{"formula": "K4N2Br3", "sg": "C2/c, monoclinic", "xc": "r2SCAN+rVV10", "me* (18° from [100]) [m_0]": 20}
{"formula": "Cs3TlCl6", "sg": "P21/c, monoclinic", "xc": "r2SCAN+rVV10", "calculated min. direct gap (incl. SOC) [eV]": 3.23}
{"formula": "Rb3Ac3UTe8", "sg": "R-3m, rhombohedral", "xc": "r2SCAN+rVV10", "local magnetic moment on U [Bohr magnetons]": 2.16}
{"formula": "CaLa2Se3", "sg": "Immm, orthorhombic", "xc": "r2SCAN+rVV10", "Bader volume averaged over Ca sites [Å^3]": 14.0, "Bader volume averaged over La sites [Å^3]": 23.5, "Bader volume averaged over Se sites [Å^3]": 34.4}
{"formula": "MgMoF6", "sg": "C2/m, monoclinic", "xc": "r2SCAN+U+rVV10", "⟨μ_spin(Mo)⟩ including induced moments [Bohr magnetons]": 2}
{"formula": "BaZnCl4", "sg": "Pbcn", "xc": "r2SCAN+rVV10 shifted to the HSE06 gap", "direct absorption onset at α = 1 μm⁻¹ [eV]": 6.31, "calculated absorption onset relative to the band gap [eV]": 0.06, "direct absorption onset at α = 10 μm⁻¹ [eV]": 6.79, "589 nm absorption coefficient due to k-conserving transitions [per μm]": 0.00, "limiting efficiency of a 0.5-micrometre-thick solar cell based on the direct absorption spectrum [%]": 0.0}
{"formula": "Rb3NpSe4", "sg": "P2/c, monoclinic", "xc": "r2SCAN+rVV10", "average Rb Bader charge [e]": 0.79, "average Np Bader charge [e]": 1.88, "average Se Bader charge [e]": -1.06}
{"formula": "Sc2Ga3", "sg": "Fdd2, orthorhombic", "xc": "DFT (r2SCAN)", "E_f [eV/atom]": -0.64}